{"compound": "CuSiAsS", "space_group": "R3m", "method": "HSE06 with spin–orbit coupling", "undoped carriers of each sign (600 K) [per cm³]": 5.3e+15, "undoped carriers of each sign (900 K) [per cm³]": 2.6e+17}